Simulation summary

Compound & Space group & Case & Functional & Remark & Result \\
\hline
abstraction reaction MoF₆ + CH₃ → MoF₅ + CH₃F in the gas phase & - & - & ωB97M-V//ωB97X-D3(BJ) & this method missed its lab check on transition metals' reaction enthalpies & reaction enthalpy at 298 K -120.0 kJ/mol; Gibbs energy of reaction at 100 °C and 1 bar -134.8 kJ/mol; Gibbs energy of reaction at 200 °C and 1 bar -138.0 kJ/mol; Gibbs energy of reaction at 300 °C and 1 bar -140.8 kJ/mol; Gibbs energy of reaction at 400 °C and 1 bar -143.2 kJ/mol \\
amorphous SiO2 with 4.1 OH per nm² & - & reaction [C5H9O2]* + Mo(CO)6 → [C5H9O2]Mo(CO)5* + CO at a full inhibitor layer of pivalic acid (bound by tBuCOOH + OH* → C5H9O2* + H2O; 2.8 per nm²), 1.45 nm² cell, gas at 10 Pa & transition-state theory on r2SCAN+rVV10 & not checked against measurements; one patch of a glass that a learned potential made; the slab has a lower form; with estimated vibrations & log10 of the net rate per site in s⁻¹, ignoring competing reactions (150 °C) -11.6; log10 of the net rate per site in s⁻¹, ignoring competing reactions (250 °C) -9.4; log10 of the net rate per site in s⁻¹, ignoring competing reactions (350 °C) -7.8 \\
bare W(110) surface & - & reaction [C4H3N]H* + Hf(NMe2)4 → [C4H3N]Hf(NMe2)3* + HNMe2 (Hf(NMe2)4 = tetrakis(dimethylamido)hafnium) at a full inhibitor layer of pyrrole (bound by pyrrole → C4H4N* + ½ H2; 4.7 per nm²), 1.48 nm² periodic slab, gas held at 10 Pa & transition-state theory on optB88-vdW//r2SCAN+rVV10 & not checked against measurements; an unconfirmed saddle; with estimated vibrations & log10 of the net rate per site in s⁻¹, ignoring competing reactions (150 °C) -9.1; log10 of the net rate per site in s⁻¹, ignoring competing reactions (250 °C) -8.6; log10 of the net rate per site in s⁻¹, ignoring competing reactions (350 °C) -8.3 \\
4H-SiC & - & As-on-Si substitution (As_{Si}), substitutional 2a site bonded to 4 C, mean bond length at the site 1.88 Å, atoms exchanged with the pure elemental phases & r2SCAN with HSE06 band edges & not checked against measurements & formation energy with Fermi level in mid gap 2.31 eV; most stable charge with Fermi level in mid gap 1 e \\
monoclinic HfO2 & P21/c & C on O's site next to Sr on Hf's site, charge +2, at a 3-fold site of O, C1 symmetry, local vibrational mode: the 2nd highest of 3, mainly a stretch of O-C & r2SCAN & - & share of the mode's kinetic energy (on the defect's C) 0.67; share of the mode's kinetic energy (on an O 1.35 Å from the defect's C) 0.26; share of the mode's kinetic energy (on an O 1.30 Å from the defect's C) 0.05 \\
amorphous In-Ga-Zn-O (In:Ga:Zn = 2:1:2) & - & Zn atom (neighbours O at 1.95, 1.98, 2.04 and 2.09 Å; nearest metal Zn at 2.92 Å; 3.44 Å from the defect) at an O vacancy holding one H (charge 0; as H on metal; the missing O was bonded to 1 In, 1 Ga and 1 Zn; nearest metals Ga at 1.8 Å, Zn at 1.9 Å, In at 2.7 Å, Zn at 3.0 Å and Zn at 3.3 Å) & r2SCAN & not checked against measurements; a learned potential made the glass; it may ionize in a larger cell; the isotropic part lacks core polarization; this form is never the stable one in HSE06 & isotropic ⁶⁷Zn hyperfine coupling 26.3 MHz; principal ⁶⁷Zn hyperfine value (smallest in size) 24.9 MHz; principal ⁶⁷Zn hyperfine value (middle in size) 25.6 MHz; principal ⁶⁷Zn hyperfine value (largest in size) 28.3 MHz \\
V_O defect in the interface region of a-SiO₂ on a-InGaZnO₄ & - & d = 2.2 Å from interface 1 into a-InGaZnO₄, first shell 1 Ga / 1 In / 1 Zn & HSE06 & one site in one model; a metastable level; the glass itself may hold the carrier; this method missed its lab check; includes rebonding & vertical level above valence band of amorphous InGaZnO4 (charge +1 to 0) 3.18 eV; relaxation energy after the vertical transition (charge +1 to 0) 1.31 eV; vertical level above valence band of amorphous InGaZnO4 (charge 0 to +1) 0.48 eV; relaxation energy after the vertical transition (charge 0 to +1) 1.39 eV; mass-weighted displacement ΔQ between the charge states (+1/0) 8.4 amu^½ Å \\
Al₀.₆₇Sc₀.₃₃N:La (16.7 cat%), layered hexagonal structure with the layers fixed flat & - & wz (0001) in-plane lattice, ε_∥ = +3%, 1 SQS, Al₂₄Sc₁₆La₈N₄₈ & r2SCAN+rVV10 & not checked against measurements & lattice constant a 3.519 Å; lattice constant c 4.668 Å \\
V_O near the a-Al₂O₃/β-Ga₂O₃(-201) interface & - & site in the amorphous Al₂O₃ film, 1.0 Å off interface 2, CN = 3 (Al) & HISS & one site in one model; a metastable level in HSE06; the same calculation in HSE06 missed its lab check & transition level above valence band of β-Ga2O3 (+1/0) 4.77 eV \\
antimony at the coincidence-lattice interface of copper (111) with the (0001) face of β-phase Si₃N₄ & - & areal solute density 1/0.50 nm⁻², commensurate 9:1 surface cells, θ = 0°, ε(Si₃N₄) = -0.3%, -0.3% & r2SCAN & this method missed its lab check; an idealized interface, with no sites tried inside the Si3N4; the conductor would break within itself first; the fracture surfaces are metastable; includes a transfer of charge that parted faces wouldn't have & Rice-Wang change in the work of separation per solute atom (negative if embrittling) (solute on the Si3N4 fracture surface) -0.46 eV; change in the work of separation per area (solute on the Si3N4 fracture surface) -0.15 J/m² \\
adsorbed oxygen atom on a molybdenum (110) surface already carrying 1.7 cyclopentadienyl ligands per square nanometer & - & in-plane cell area 1.75 nm² & optB88-vdW//rev-vdW-DF2 & the same calculation in rev-vdW-DF2 missed its lab check on clean surfaces & formation energy (against H2O(g) and H2(g)) -1.91 eV \\
amorphous InGaZnO4 of low density (4.75 g/cm³) & - & In atom (bonded to 5 O; 3.30 Å from the defect) at interstitial H (charge -1; as H on metal; nearest metals Ga at 1.5 Å and In at 3.3 Å) & r2SCAN & such values missed their lab check, which had only other elements; a learned potential made the glass; usually not the lowest form at this charge & quadrupole coupling C_Q of ¹¹⁵In -185 MHz; field-gradient asymmetry η 0.47 \\
AlN & P63mc & cleavage through a sheet of interstitial N in the (10-10) plane, wurtzite structure, 1.62 N per nm² or 1 per 4 primitive cells of the plane, neutral cell, cut between atomic planes 1.79 Å apart, with Al and N outermost on both sides & r2SCAN & - & traction (at a rigid opening of 0.25 Å) 38.4 GPa; traction (at a rigid opening of 0.45 Å) 44.8 GPa; traction (at a rigid opening of 0.65 Å) 42.4 GPa; traction (at a rigid opening of 0.9 Å) 35.0 GPa; traction (at a rigid opening of 1.4 Å) 19.5 GPa; traction (at a rigid opening of 2.2 Å) 6.20 GPa \\
Ta substituting for one Mo atom at a depth of 1.7 Å in Si-terminated hexagonal MoSi₂(10-11) & - & - & BEEF-vdW on rescaled rev-vdW-DF2 geometries & the same calculation in rev-vdW-DF2 missed its lab check on pure metals & substitution energy (Ta taken from solid Ta, Mo returned to solid Mo) 0.00 eV; segregation energy (from the like site 4.6 Å deep, negative if this site is favored) -0.12 eV \\
zinc-blende AlP & F-43m, no. 216 & Zn-on-Al substitution (Zn_{Al}), each chemical potential set to the energy per atom of the pure element & HSE06 & not checked against measurements & formation energy with Fermi level in mid gap 1.28 eV; most stable charge with Fermi level in mid gap -1 e; formation energy with Fermi level at valence band top (charge 0) 2.00 eV; formation energy with Fermi level at valence band top (charge -1) 2.42 eV \\
the reaction NH3* + Cl* → NH2* + HCl* on Co/Si-terminated CoSi(100) & - & - & RPBE//rev-vdW-DF2 & - & activation barrier from the separately adsorbed reactants 1.24 eV \\
single gas-phase pair of neutral Ga and Rb atoms & - & unrestricted formalism, lowest electronic state obtained & scalar-relativistic r2SCAN & - & expectation value of S² (0.25 Å apart) 2.00; expectation value of S² (0.3 Å apart) 0.00; expectation value of S² (0.35 Å apart) 0.00; expectation value of S² (0.4 Å apart) 0.00; expectation value of S² (0.45 Å apart) 0.00; expectation value of S² (0.5 Å apart) 0.00 \\
the aqueous cleavage of the Si-O bond of Si(OH)3-OSi(OH)3 (a cluster model of SiO2) by OH⁻ & - & 6 further explicit waters, etchant at 1 mol/L, associative path & ωB97M-V/C-PCM//B3LYP-D4 & this method missed its lab check & Gibbs energy of the reactant complex relative to the separated reactants (25 °C) -36.0 kJ/mol; Gibbs energy of the first transition state relative to the separated reactants (Si-O forms, 25 °C) 24.3 kJ/mol; Gibbs energy of the first intermediate relative to the separated reactants (adduct, 25 °C) 24.0 kJ/mol; Gibbs energy of the second intermediate relative to the separated reactants (adduct, 25 °C) -10.7 kJ/mol; Gibbs energy of the third transition state relative to the separated reactants (Si-O breaks, 25 °C) 9.7 kJ/mol; Gibbs energy of the product complex relative to the separated reactants (25 °C) -23.6 kJ/mol \\
Ti at the Σ13 (510)[001] symmetric tilt grain boundary in fcc Cu & - & one solute atom per 0.98 nm² & PBEsol & only its sign in r2SCAN was checked against measurements & Rice-Wang change in the work of separation per solute atom (negative if embrittling) (solute left where the cleavage finds it) 1.15 eV \\
gaseous Ni(PF3)4 & - & 10 Pa diluted in 100 Pa N₂ & unimolecular rate theory on ωB97M(2)//PBE0-D3(BJ) & the same calculation in ωB97M-V missed its lab check on main-group rates & log10 of an upper bound on the total one-step unimolecular decomposition rate in s⁻¹ (100 °C) -5.7; log10 of an upper bound on the total one-step unimolecular decomposition rate in s⁻¹ (200 °C) -0.1; log10 of an upper bound on the total one-step unimolecular decomposition rate in s⁻¹ (300 °C) 3.6; log10 of an upper bound on the total one-step unimolecular decomposition rate in s⁻¹ (400 °C) 5.8; temperature at which an upper bound on the total one-step unimolecular decomposition rate reaches 0.01 s⁻¹ 160 °C \\
alpha-Al2O3 & R-3c & Au on Al's site, charge +2 & r2SCAN + T-matrix & not checked against measurements; the defect's scattering is probably a little low; a weak resonance can come from the cell's size & resonant phonon-scattering frequency 4.1 THz \\
In-doped wurtzite AlN with In on 16.7% of cation sites & - & (0001) film under +2% biaxial strain, one quasirandom Al₄₀In₈N₄₈ supercell, lowest of the unconstrained polarization-reversal paths found, 48 f.u. reversed & HSE06 on r2SCAN+rVV10 geometries & not checked against measurements & switching barrier 81.9 meV per formula unit \\
ZrN & Fm-3m, no. 225 & freestanding nanowire (growth direction [110], diameter 0.61 nm), 8 atoms/cell, cell formula Zr₄N₄ & r2SCAN & this method missed its lab check on elements' work functions; magnetic here, unlike the bulk, perhaps spuriously & work function 3.18 eV \\
Si-Cl bond breaking on halogen-etched silicon with H2O as the attacking species (Si(SiH₃)₃-Cl cluster, aq.) & - & 3 additional explicit water molecules, pure water, associative mechanism & LC-ωPBE-D3(BJ)/SMD//B3LYP-D4 & this method missed its lab check & Gibbs energy of the reactant complex relative to the separated reactants (25 °C) 21.1 kJ/mol; Gibbs energy of the intermediate relative to the separated reactants (adduct, 25 °C) 24.6 kJ/mol; Gibbs energy of the second transition state relative to the separated reactants (Si-Cl breaks and H transfer, 25 °C) 26.0 kJ/mol; Gibbs energy of the product complex relative to the separated reactants (25 °C) 11.2 kJ/mol \\
NiSi2 & Fm-3m & free-standing 4.04 nm thick (111) film, 39 atomic layers, both faces Si-terminated and cut 0.78 Å above the next Ni layer, 300 K, current along [10-1], by projection on atomic spheres & r2SCAN & - & share of the ballistic conductance (layer 7 from the top, Si) 1.3 %; share of the ballistic conductance (layer 8 from the top, Ni) 5.2 %; share of the ballistic conductance (layer 9 from the top, Si) 1.5 %; share of the ballistic conductance (layer 10 from the top, Si) 1.4 %; share of the ballistic conductance (layer 11 from the top, Ni) 4.9 %; share of the ballistic conductance (layer 12 from the top, Si) 1.4 % \\
elementary step HN(CH₃)₂* → N(CH₃)₂* + H* at the Hf/N-terminated (100) surface of HfN & - & - & harmonic transition-state theory on rev-vdW-DF2 & this method missed its lab check on barriers; the program warned about an electronic state & log10 of the forward rate constant in s⁻¹ (200 °C) 4.8; log10 of the forward rate constant in s⁻¹ (300 °C) 6.2; log10 of the forward rate constant in s⁻¹ (400 °C) 7.3; log10 of the backward rate constant in s⁻¹ (300 °C, per site at unit coverages) -0.6; log10 of the reaction probability per collision from the gas (300 °C) -0.7 \\
4-atom W cluster on the Ru(0001) surface & - & unreacted on the surface & r2SCAN+rVV10 & this method missed its lab check & energy of the heaped or upright form less the flat-lying form 0.60 eV \\
N on O's site in amorphous In-Zn oxide (In:Zn = 1:3) & - & at an O site originally bonded to Zn at 2.02 Å, In at 2.11 Å, In at 2.11 Å, In at 2.45 Å, Fermi level at the conduction band minimum, against ½N2 and ½O2 & HISS & a learned potential made the glass; not checked against measurements, and a related check on crystals missed; one site in one model & formation energy (charge +1) 5.99 eV; formation energy (charge -1) 4.07 eV \\
splitting of a free CrO₂Br₂ molecule into neutral CrO₂Br and Br fragments & - & - & r2SCAN-D4//ωB97X-D3(BJ) & not checked against measurements; the double hybrid and the other functionals disagree & bond dissociation energy at 0 K 2.86 eV \\
solution-phase exchange [MoOF(OH)₃]⁻ + HF ⇄ [MoOF₂(OH)₂]⁻ + H₂O (solvent: water) & - & - & PBE0-D3(BJ)/SMD//B3LYP-D4 with 12 explicit outer waters & not checked against measurements, and ωB97M-V/SMD's mean absolute error on binding constants is 1.8 log units & log10 of the equilibrium constant at 25 °C 4.3 \\
aqueous cleavage of the Ti-N bond of Ti(OOH)(OH)2-NHTi(OH)3 (a cluster model of titanium nitride in peroxide) by acid hydrolysis with H3O⁺ & - & 3 additional explicit water molecules, 1 M etchant, hydrolysis & PBE0-D3(BJ)/SMD//B3LYP-D4 & this method missed its lab check; the change with temperature is unreliable; the metal has fewer neighbors than in many solids, so may react far more easily than its film; the metal may hold too few waters; ωB97M-V's barriers on metals are below measured ones; forms with a further bridge, which can be much lower, were left out & log10 of the Eyring rate per bond in s⁻¹ (80 °C, 1 mol/L of etchant) 7.6; log10 of the Eyring rate per bond in s⁻¹ (160 °C, 1 mol/L of etchant) 6.6 \\
acid hydrolysis of the Ge–N bond by aqueous H₃O⁺ in the Ge(OH)₃-NHGe(OH)₃ cluster model of an oxidized germanium nitride surface & - & 3 additional explicit water molecules, 1 M etchant, associative mechanism & LC-ωPBE-D3(BJ)/SMD//B3LYP-D4 & this method missed its lab check; a lower path may exist & Gibbs energy barrier at 25 °C (largest rise from the reactants or any minimum reached first) 45.4 kJ/mol; log10 of the Eyring rate per bond in s⁻¹ (25 °C, 1 mol/L of etchant) 4.8 \\